Computed values

Formula & Symmetry & System & Functional & Remark & Result \\
\hline
Ta4NbVN6 & P-6 & - & optB88-vdW & doubtful: it includes the strain energy of another functional's geometry & formation energy -1.4 eV per atom \\
W2SeTe3 & Pm & neutral H interstitial, 24-atom cell & PBE+D3(BJ) & - & density of states within about 0.4 eV of the Fermi level 0.319 states/eV per atom \\
AlInPAs & R3m, no. 160 & - & r2SCAN+rVV10 & doubtful: it includes the strain energy of another functional's geometry & formation energy -0.5 eV per atom \\
Mg5CdO6 & C2/m & neutral Mg vacancy (site 1 of 3), 24-atom cell & GGA-PBEsol & - & mean outward shift of the defect site's first shell of neighbours 0.128 Å; largest shift of a host atom 0.158 Å \\
fluorite-type CoSi2(111) slab & Fm-3m, no. 225 & film thickness 15.3 Å & optB88-vdW & - & density of states within about 0.2 eV of the Fermi level 0.458 states/eV per atom \\
VZrSe2Te2 & Pm, no. 6 & two-dimensional crystal, 1L nanosheet & PBE+D3(BJ) & - & net magnetic moment 0.2 μB per atom \\
Ga2SeS & P3m1, no. 156 & two-dimensional crystal, 2 monolayers & PBE+D3(BJ) & doubtful & ionization potential 6.0 eV \\
GeSi3(11-20) slab & R3m, no. 160 & hydrogen-terminated film, 7.8 Å thick & GGA-PBE & doubtful: it includes the strain energy of another functional's geometry & surface energy relative to the bulk and H2 molecules 0.083 J/m² \\
SiGe5 & I-4m2, no. 119 & - & GGA-PBE & doubtful: it includes the strain energy of another functional's geometry & formation energy 0.0 eV per atom \\
Sn2Si3CGe4(010) slab & Cm, no. 8 & film thickness 3.9 Å & r2SCAN+D3(BJ) & - & calculated smallest direct gap 0.953 eV \\
Al4PAs3 & Cm & - & PET-MAD-S 1.6 (machine-learned potential) & - & formation energy -0.6 eV per atom \\
intermetallic CuZr2 & - & (001)-oriented film, film thickness ~11 Å & r²SCAN & - & density of states within about 0.2 eV of the Fermi level 1.597 states/eV per atom \\